r2SCAN+rVV10 predicts that TiZrSiGe (Pm) has a D(E) averaged from about 0.2 eV below to about 0.2 eV above E_F of 0.243 states/eV per atom.
PBE predicts that Al2NiTi (I4/mmm) (+4.5% uniaxial deformation along [001], cell otherwise fixed) (remark: without LO-TO splitting) has a top zone-centre optical mode of 329 cm⁻¹.